An O atom (bonded to 1 In, 1 Ga and 1 Zn; 2.31 Å from the defect) at interstitial H (charge +1; as a hydroxyl; nearest metals Zn at 2.4 Å, Ga at 2.5 Å, Ga at 2.6 Å, In at 2.8 Å and In at 3.0 Å) in InGaZnO4 in a low-density amorphous state at 4.75 g/cm³ was studied in HSE06 on r²SCAN geometries (remark: such values missed their lab check; a learned potential made the glass; includes a lasting rearrangement of the glass), where its quadrupole coupling C_Q of ¹⁷O equals 5.92 MHz.
Within DD-r²SCAN + one-dimensional multiphonon theory with HSE06 coupling, O-site S complexed with the O vacancy (S_O–V_O) in α-quartz SiO2 (total magnetization (μB): 0 for q = 0, 1 for q = -1) (remark: the same atoms are lower as another defect; the carrier changes its orbital on the way; from an extrapolated curve; other routes probably dominate; such values missed their lab check badly, and real capture can be far faster) is found to have a direct multiphonon capture cross-section at 300 K (electron capture at charge 0) of 4.7e-17 cm².
The reaction Ru(chd)(CO)3 → C9H7O3Ru* + H* (by C-H scission; Ru(chd)(CO)3 = tricarbonyl(1,3-cyclohexadiene)ruthenium) at a full inhibitor layer of pyridine (bound by pyridine → pyridine*; 2.5 per nm²) on bare Ru(0001) slab (1.57 nm² of surface per supercell) was studied in r²SCAN+rVV10 (remark: the inhibitors move aside, over an unknown barrier), where its reacting C-H distance at the transition state equals 1.95 Å, its reacting H-Ru distance at the transition state equals 1.81 Å and its reacting C-Ru distance at the transition state equals 3.75 Å.
Within r²SCAN+rVV10, a free-standing (010) slab of polar orthorhombic (Pca21) HfO2 with 12 cation layers (polar axis ∥ c, adsorbate-free) (remark: not checked against measurements) is found to have a mean bond length in cation layer 1 (counted from the surface, mean of both faces) of 2.075 Å, a mean bond length in cation layer 2 (counted from the surface, mean of both faces) of 2.127 Å, a mean bond length in cation layer 3 (counted from the surface, mean of both faces) of 2.135 Å, a mean bond length in cation layer 4 (counted from the surface, mean of both faces) of 2.131 Å, a mean bond length in cation layer 5 (counted from the surface, mean of both faces) of 2.131 Å and a mean bond length in cation layer 6 (counted from the surface, mean of both faces) of 2.131 Å.
Within optB88-vdW//rev-vdW-DF2, *CH2C(O)CHC → *CHC(O)CHC + *H over Mo(110) (remark: not checked against measurements) is found to have a reaction energy (each species adsorbed separately) of 0.05 eV.